Crystal & Space group & Case & Theory & Remark & Result \\
\hline
H loss from adsorbed cyclopentadienyl to give cyclo[CCHCHCHCH]* and H* on W(110) & - & - & optB88-vdW//rev-vdW-DF2 & not checked against measurements & ΔE of reaction with adsorbates at infinite separation -0.25 eV \\
4H-SiC & P63mc & F on C's site next to interstitial F, 4H polytype, charge +2, on the C site with 4 Si at 1.89 Å, atom: Si with 1 F at 1.80 Å and 3 C at 1.82 to 1.85 Å, 1.8 Å from the defect & HSE06 ΔSCF on r²SCAN geometries & such values missed their lab check; the frozen core may make Si's shifts 10 to 20% too large & Si 2p BE shift referenced to the same crystallographic site in the pristine host 2.01 eV; Si 2p XPS chemical shift vs. the mean of all silicon sites in the defect-free crystal 1.99 eV \\
Si–Si bond rupture on H₂O attack in aqueous medium (silicon represented by the cluster Si(SiH3)2(OH)–SiH3) & - & 4 further explicit waters, in pure water, associative path & B3LYP-D4/C-PCM & this method missed its lab check & rise in G at 25 °C evaluated between the same two points as the ωB97M-V barrier 118.0 kJ mol⁻¹ \\
ordered Hf0.5Zr0.5O2 & #7 & O self-interstitial (O_i), an ordered alloy, in its lowest form at each charge & DFT (r2SCAN) & not checked against measurements & relaxation volume of the defect with charge 0 6.3 Å3; slope of the defect formation energy versus biaxial strain in the (001) plane (tensile positive) for charge state 0 -32 meV/%; slope of defect formation energy vs. axial tensile strain, uniaxial stress in the [100] direction, q = 0 -16 meV/% \\
neutral P atom interacting with a neutral La atom in vacuum & - & lowest electronic state found, positive if the La end is positive & scalar-relativistic r²SCAN & - & dipole moment at a separation of 0.25 Å 0.53 D; dipole moment at a separation of 0.3 Å -5.32 D; dipole moment at a separation of 0.35 Å -5.22 D; dipole moment at a separation of 0.4 Å -5.09 D; dipole moment at a separation of 0.45 Å -4.88 D; dipole moment at a separation of 0.5 Å -1.71 D \\
hydrogen interstitial (H_i) in a-In-Ga-Zn-O with In:Ga:Zn = 3:1:1 & - & - & DD-PBE0 & a learned potential made the glass; not checked against measurements; leaves out levels buried in the valence band; some of its traps are shallow in r2SCAN, and may ionise in a larger cell & standard deviation over sites of the filled Kohn-Sham defect level (charge -1, as a hydroxyl beside two trapped electrons) 0.40 eV \\
CH2C(CH)N(a) → CH2CCH(a) + N(a) on the Al-terminated (001) face of θ-CuAl2 & - & - & rev-vdW-DF2 & not checked against measurements; the surface itself rearranges & ΔE of reaction with adsorbates at infinite separation -0.63 eV \\
gaseous SbFCl⁺ & - & singlet, cation of: chlorofluoroantimony & ωB97X-D3(BJ) & - & interatomic distance d(Sb-F) 1.851 Å; interatomic distance d(Sb-Cl) 2.221 Å; θ(Cl–Sb–F) 97 ° \\
near-interface oxygen vacancy in a-Al2O3/a-In3GaZn2O8 & - & 0.1 Å into the amorphous In3GaZn2O8 from interface 1, at a site bonded to 1 Al + 1 Ga + 1 In & HISS & one site in one model; a metastable level in HSE06; the glass itself may hold the carrier; the same calculation in HSE06 missed its lab check & thermodynamic transition level ε(+1/0) relative to the valence band maximum of amorphous In3GaZn2O8 2.88 eV \\
diamond cubic Si & Fd-3m & Pt on Si's site, charge +1, spin 1/2, about C3v symmetry, nucleus: Si with 4 Si at 2.35 to 2.37 Å, 6.04 Å from the atom with the most spin, mean of 3 alike & hybrid DFT (HSE06) & the isotropic part lacks core polarization & ²⁹Si A-tensor principal component of least magnitude -16.9 MHz; middle principal silicon-29 HFC value by magnitude -17.7 MHz; largest-magnitude principal value of the ²⁹Si hyperfine tensor -33.0 MHz \\
amorphous InGaZnO4 (a-InGaZnO4) & - & Ga atom (neighbours O at 1.86, 1.88, 1.95, 2.01 and 2.02 Å; nearest metal Zn at 2.79 Å; 2.38 Å from the defect) at an O vacancy (charge +2; the missing O was bonded to 1 In, 2 Ga and 1 Zn; nearest metals In at 2.3 Å, Zn at 2.3 Å, Ga at 2.4 Å, Ga at 2.7 Å and Ga at 2.9 Å) & HSE06 ΔSCF on r²SCAN geometries & not checked against measurements; a learned potential made the glass; includes a lasting rearrangement of the glass; without the cell's charged background, about 0.2 eV higher per unit of positive charge & Ga 2p chemical shift in binding energy, referenced to the average of all Ga sites in the defect-free film -0.11 eV \\
a-SiO2 slab with 4.1 surface OH per nm² & - & reaction O-H* + AlCl3 → O-AlCl2* + HCl, 1.45 nm² cell, gas at 10 Pa & transition-state theory on rev-vdW-DF2//r²SCAN+rVV10 & this method missed its lab check on sticking probabilities; one patch of a glass that a learned potential made; the adsorbed and transition states count from slightly different forms of the surface; the slab has a lower form & log10 of the site-normalised net rate (s⁻¹) at 150 °C, parallel reactions not considered 4.2; log10 of the site-normalised net rate (s⁻¹) at 250 °C, parallel reactions not considered 4.3; log10 of the site-normalised net rate (s⁻¹) at 350 °C, parallel reactions not considered 4.3; log10 of the site-normalised net rate (s⁻¹) at 450 °C, parallel reactions not considered 4.2 \\
sphalerite-type AlN with Gd occupying 25% of the cation sublattice & - & stress-free, one quasi-random Al36Gd12N48 cell & r²SCAN+rVV10 & - & effective coordination number of Al 4.0; mean bond length of aluminum atoms 1.918 Å; effective coordination number of Gd 4.0; mean bond length of gadolinium atoms 2.243 Å; effective coordination number of N 3.5; mean bond length of nitrogen atoms 1.943 Å \\
Al-Sn-Zn-O in the amorphous phase, cation composition Al:Sn:Zn = 1:2:4 & - & - & DFT (r2SCAN) & a learned potential made the glass; not checked against measurements & electron effective mass (mean) 0.271 mₑ; optical dielectric constant 3.89; density 5.56 g/cm³ \\
zinc-blende Si0.5Ge0.5 & - & C–vacancy defect pair (C_Si–Vac_Si), an ordered alloy, charge +1, spin 1/2, about Cs symmetry, nucleus: Si with 4 Ge at 2.40 to 2.41 Å, 6.12 Å from the atom with the most spin, mean of 2 alike & hybrid DFT (HSE06) & sensitive to the k-mesh; the isotropic part lacks core polarization & ²⁹Si isotropic hf coupling (Axx + Ayy + Azz)/3 -9.01 MHz; silicon-29 dipolar hyperfine coupling constant (A∥ − A_iso)/2 -1.76 MHz \\
bare AlN(10-10) & - & F atom (in CF; bonded to C) of reacted CF2 (split into CF (on Al and N) and F (on Al)), coverage 1.08 per nm² & PBEsol ΔSCF on r²SCAN+rVV10 geometries & its lab check passed, but had no case like this; other products may be lower & F 1s XPS binding energy referred to the vacuum level of the surface before adsorption and calibrated to a single measured peak 691.02 eV \\
amorphous mixed oxide of indium, gallium and zinc in the atomic proportions 1:4:1 & - & O atom (bonded to 2 Ga and 2 Zn at 1.89 to 2.33 Å), defect-free, quenched sample 2 & DFT (r2SCAN) & such values missed their lab check; a learned potential made the glass & ¹⁷O quadrupolar coupling constant C_Q -3.64 MHz; electric field gradient asymmetry parameter 0.81 \\
Sc-substituted polar orthorhombic Hf0.5Zr0.5O2 with Sc on 12.5% of cation sites and 3.12% of the O sites vacant to compensate it & - & (001) film at -2% biaxial strain, one quasi-random Hf14Zr14Sc4O62 cell & DFT (PBEsol) & not checked against measurements; the polar phase is strongly distorted & calculated band gap Eg (counting any defect levels) 3.66 eV \\
SiMe3Cl adsorbed on bare monoclinic ZrO2(-111) & - & coverage 0.75 per nm², intact & r²SCAN+rVV10 & at best metastable, as a reacted form is lower in r2SCAN+rVV10 & surface deformation energy 0.13 eV; deformation energy of the adsorbate 0.06 eV; interaction energy of adsorbate and substrate frozen in their adsorbed geometries -1.03 eV; nonlocal correlation contribution to the adsorption energy (dispersion) -0.41 eV \\
monoclinic HfO2 & P21/c & interstitial B, charge 0, spin 1/2, about C1 symmetry, nucleus: O with 3 Hf at 2.01 to 2.11 Å, 2.63 Å from the atom with the most spin & r²SCAN on HSE06 geometries & this charge is never the stable one; in a test radical the isotropic part was over 25% off the all-electron value & ¹⁷O A_iso -14.5 MHz; axial component of the ¹⁷O hyperfine tensor, (A∥ − A_iso)/2 -3.37 MHz \\
(2×2)-O_hcp/Ru(0001) at θ_O = 0.25 & - & C atom (bonded to 2 H, O and C; one of 4 alike) of intact adsorbed Si(OEt)4, coverage 0.99 per nm² & r²SCAN+rVV10 & - & C-H bond distance 1.09 Å; C-O bond distance 1.47 Å; bond length d(C-C) 1.51 Å; Δz above the uppermost heavy atom of the adsorbate-free surface 1.9 Å \\
cyclo[CH2CH2CH2CHCH] adsorbed on Ru/Si-terminated CsCl-type RuSi(110) & - & - & rev-vdW-DF2 & this method missed its lab check on binding energies & harmonic-oscillator adsorption free energy at 10 Pa, 200 °C 0.28 eV; harmonic-oscillator adsorption free energy at 10 Pa, 300 °C 0.56 eV; harmonic-oscillator adsorption free energy at 10 Pa, 400 °C 0.83 eV \\
gaseous SiO⁺ & - & doublet, cation of: silicon monoxide & ωB97X-D3(BJ) & - & interatomic distance d(Si-O) 1.520 Å \\
wurtzite Ga0.75Sc0.25N doped with 16.7% Gd on the cation sites & - & stress-free, one quasi-random Ga28Sc12Gd8N48 cell, lowest unconstrained path found for polarization reversal in 48 formula units & DFT-LDA & not checked against measurements & transition-state energy for polarization switching, relative to the initial polar state 58.5 meV per formula unit \\
planar-constrained hexagonal h-AlN with 8.33% of the cations replaced by La & - & clamped to the wurtzite phase's (0001) plane at -2% biaxial strain, one quasi-random Al44La4N48 cell & DFT-LDA & the same calculation in HSE06 missed its lab check & calculated band gap Eg (counting any defect levels) 2.48 eV \\
P substituting for Co at the Σ9 (221)[1-10] symmetric tilt grain boundary in fluorite CoSi2 & - & one solute atom per 1.27 nm² & DFT (r2SCAN) & not checked against measurements & Δ(2γ_int) per solute atom in the Rice-Wang model, solute at its most stable site on either fracture surface (negative = embrittling) -1.78 eV; change in ideal work of separation per area, solute in its most stable free-surface site on either side -0.22 J/m2; energy to transfer the solute from a substitutional site in bulk CoSi2 to its most stable site on either fracture surface -1.72 eV \\
the bcc Mo(110) / 29 O atoms per nm² / hcp Ru(0001) junction & - & listed from the bottom up, matched at 14:15 surface cells, strained by up to 1.4%, each crystal's close-packed rows turned from the last one's by 11° & DFT (r2SCAN) & an idealized interface; a lower structure may exist & mean net atomic charge of interlayer O (Bader analysis) -1.11 e; closest O-Mo approach 1.87 Å; closest O-Ru approach 2.07 Å \\
neutral Ne atom interacting with a neutral Re atom in vacuum & - & lowest electronic state found, spin-unrestricted & scalar-relativistic r²SCAN & - & expectation value of S² at a separation of 0.6 Å 3.76; expectation value of S² at a separation of 0.7 Å 0.79; expectation value of S² at a separation of 0.8 Å 0.77; expectation value of S² at a separation of 0.9 Å 0.76; expectation value of S² at a separation of 1 Å 0.76; expectation value of S² at a separation of 1.1 Å 0.77 \\
bare Cu(111) & - & Zn atom (in ClZn; bonded to Cl, and to 3 Cu of the surface) of reacted ZnCl2 (split into ClZn (on Cu) and Cl (on Cu)), coverage 1.14 per nm² & RPBE ΔSCF on r²SCAN+rVV10 geometries & its lab check passed, but had no case like this; its calibration, in a metal, may not carry over; other products may be lower & zinc 2p3/2 electron binding energy below the Fermi level after calibration against a single experimental peak 1021.42 eV \\
BaOs2P2 & #139 & r2SCAN structure & r²SCAN + spin-orbit coupling + Boltzmann transport with a constant mean free path & not checked against measurements & orbital MR (B ⊥ I, Bλ = 100 T nm, three-axis average) 0.43 %; orbital MR (B ⊥ I, Bλ = 1000 T nm, three-axis average) 29 %; longitudinal orbital MR (three-axis average, field × mean free path = 100 T nm) 0.098 %; longitudinal orbital MR (three-axis average, field × mean free path = 1000 T nm) 4.0 % \\
reaction of adsorbed Mo(NH2)I4 to form adsorbed Mo(HI)(NH)I3 at the molybdenum/nitrogen-terminated (001) face of beta-phase Mo2N & - & - & harmonic transition-state theory on rev-vdW-DF2 & this method missed its lab check on barriers; the program warned about an electronic state; only an estimate, as no saddle converged & decadic logarithm of the backward rate coefficient in s⁻¹ at 300 °C 13.0 \\
the reaction CH3Cl* → CH3* + Cl* on Ni-terminated δ-Ni2Si(100) (axes b < a < c) & - & - & harmonic transition-state theory on rev-vdW-DF2 & this method missed its lab check on barriers & log10 of the forward rate constant in s⁻¹ at 200 °C 5.5; log10 of the forward rate constant in s⁻¹ at 300 °C 6.7; log10 of the forward rate constant in s⁻¹ at 400 °C 7.5; log10(k_rev/s⁻¹) at 300 °C, per site at unit coverages -2.0; common logarithm of the reaction probability per molecule striking the surface from the gas at 300 °C -2.1 \\